First-principles data

Au$_{9}$AgIn$_{2}$ (P4/mmm), neutral Ag antisite on the Au site (AgAu) (site 3 of 4), 24-atom host supercell, chemical potentials taken from the elemental phases
functional: PBEsol
E$_{form}$: -0.04 eV

In3Al2AsSb4 (C2), neutral In-on-Sb antisite (next to 1 Al and 3 In), 30-atom cell, from the pure elements
functional: LDA
remark: doubtful: it includes the strain energy of another functional's geometry
E$_{form}$: 1.73 eV

Ba$_{2}$Se$_{3}$S (P1), neutral Se-site vacancy (VSe) (site 3 of 3), 36-atom host supercell, chemical potentials taken from the elemental phases
functional: r2SCAN
E$_{form}$: 0.92 eV

Ga$_{8}$Te$_{3}$Se$_{4}$S (Pm), neutral Te-site vacancy (VTe) (site 1 of 3), 32-atom host supercell, chemical potentials taken from the elemental phases
functional: r2SCAN+D3(BJ)
E$_{form}$: 2.61 eV

MgSn$_{2}$O$_{3}$ (Pmmn), neutral Mg antisite on the Sn site (MgSn), 24-atom host supercell, chemical potentials taken from the elemental phases
functional: rVV10
E$_{form}$: -2.00 eV

Y$_{6}$Sb$_{5}$Se (C2/m), neutral N interstitial (N$_\text{i}$), 36-atom host supercell, chemical potentials taken from the elemental phases
functional: PET-OMAD-S (machine-learned potential)
E$_{form}$: 0.05 eV

ScPt$_{5}$P (P4/mmm), neutral Sc-site vacancy (VSc), 28-atom host supercell, chemical potentials taken from the elemental phases
functional: LDA
remark: doubtful: it includes the strain energy of another functional's geometry
E$_{form}$: 5.78 eV

Mn4SnO8 (C2/m), neutral O vacancy (site 1 of 3), 26-atom cell, from the pure elements
functional: TM
remark: not the ground state; doubtful: it includes the strain energy of another functional's geometry
E$_{form}$: 3.57 eV

Co$_{3}$Ga$_{3}$Ge (R$\bar{3}$m), neutral Co antisite on the Ge site (CoGe), 28-atom host supercell, chemical potentials taken from the elemental phases
functional: optB88-vdW
remark: doubtful: it includes the strain energy of another functional's geometry
E$_{form}$: -0.10 eV

Rb$_{2}$Te$_{5}$ (C2/m), neutral Rb self-interstitial (Rb$_\text{i}$), rubidium-rich, 28 atoms/cell
functional: PET-OMAD-S (machine-learned potential)
E$_{form}$: 0.07 eV

Ba$_{2}$Au$_{3}$Sn$_{4}$Ge (P$\bar{4}$m2), neutral Sn antisite on the Au site (SnAu) (5-fold site), 30-atom host supercell, chemical potentials taken from the elemental phases
functional: BEEF-vdW
remark: doubtful: it includes the strain energy of another functional's geometry
E$_{form}$: 1.05 eV

Be$_{2}$Zn$_{4}$SeTe$_{5}$ (Cm), neutral Se antisite on the Te site (SeTe) (site 2 of 5), 36-atom host supercell, chemical potentials taken from the elemental phases
functional: mBEEF
remark: doubtful: it includes the strain energy of another functional's geometry
E$_{form}$: -0.54 eV

Y$_{2}$Sc$_{3}$InN$_{6}$ (C2), neutral Sc-site vacancy (VSc) (site 2 of 3), 36-atom host supercell, chemical potentials taken from the elemental phases
functional: PBEsol
E$_{form}$: 9.27 eV

InGaBP$_{3}$ (Imm2), neutral Ga antisite on the P site (GaP) (next to 2 B), 30-atom host supercell, chemical potentials taken from the elemental phases
functional: LDA
remark: doubtful: it includes the strain energy of another functional's geometry
E$_{form}$: 0.58 eV

In$_{3}$GaAl$_{4}$N$_{8}$ (P3m1), neutral N-site vacancy (VN) (site 7 of 8), 48-atom host supercell, chemical potentials taken from the elemental phases
functional: LDA
remark: doubtful: it includes the strain energy of another functional's geometry
E$_{form}$: 2.10 eV

Bi$_{2}$Sb$_{4}$Se$_{4}$Te$_{5}$ (P1), neutral Te-site vacancy (VTe) (site 2 of 5), 30-atom host supercell, chemical potentials taken from the elemental phases
functional: r2SCAN+D3(BJ)-ATM
remark: doubtful: it includes the strain energy of another functional's geometry
E$_{form}$: 1.71 eV

YNi$_{2}$B$_{2}$C (I4/mmm), neutral Y-site vacancy (VY), 30-atom host supercell, chemical potentials taken from the elemental phases
functional: LDA
remark: doubtful: it includes the strain energy of another functional's geometry
E$_{form}$: 5.33 eV

Pt$_{3}$NiCuAl$_{7}$ (Amm2), neutral Pt-site vacancy (VPt) (next to 7 Al and 1 Ni), 24-atom host supercell, chemical potentials taken from the elemental phases
functional: mBEEF
remark: doubtful: it includes the strain energy of another functional's geometry
E$_{form}$: 3.99 eV

YGa6 (P4/nbm), neutral Ga vacancy (3-fold site), 28-atom cell, Ga-rich
functional: r2SCAN
E$_{form}$: 0.81 eV

MnS$_{2}$O$_{6}$F$_{2}$ (P$\bar{3}$), neutral O-site vacancy (VO), 33-atom host supercell, chemical potentials taken from the elemental phases
functional: r2SCAN
remark: doubtful: it includes the strain energy of another functional's geometry
E$_{form}$: 2.59 eV

In$_{5}$As$_{4}$Sb (Cm), neutral In self-interstitial (In$_\text{i}$), 30-atom host supercell, chemical potentials taken from the elemental phases
functional: HSE06
remark: doubtful: it includes the strain energy of another functional's geometry
E$_{form}$: 2.74 eV

Pd3Se (P1), neutral Pd vacancy (9-fold site), 32-atom cell, Se-rich
functional: HSE06
remark: doubtful: it includes the strain energy of another functional's geometry
E$_{form}$: 0.62 eV

Ga2B4As3Sb3 (P3m1), neutral Ga vacancy (next to 3 As and 1 Sb), 36-atom cell, from the pure elements
functional: HSE06
remark: doubtful: it includes the strain energy of another functional's geometry
E$_{form}$: 2.57 eV

Zr$_{3}$Ni$_{4}$Ge$_{2}$Si$_{2}$ (C2/m), neutral H interstitial (H$_\text{i}$), 33-atom host supercell, chemical potentials taken from the elemental phases
functional: PBEsol
remark: doubtful: it relaxed to a cell whose proportions differ from the given one's by over 8%
E$_{form}$: 0.44 eV